Simulation summary

Bi3OTe3 (P63/m), (12-31) surface / r2SCAN+rVV10 / surface energy 0.40 J/m²
(310) monoclinic Zr₅Os surface (C2/m) / DFT (r2SCAN) / surface energy 1.64 J/m²
(001) monoclinic Ge₂Te₃ surface (C2/c) / DFT (r2SCAN) / surface energy 0.04 J/m²
tolovkite (IrSbS) (P2₁3), (110) surface / r2SCAN+rVV10 / surface energy 1.89 J/m²